First-principles data

1. ZrHf2S6 in C2/m, isolated sheet, 1-layer slab: MACE-MPA-0+D3(BJ) (machine-learned potential) cleavage energy 0.4 J m⁻²
2. PtSSe in P3m1: rev-vdW-DF2 E_form -0.4 eV per atom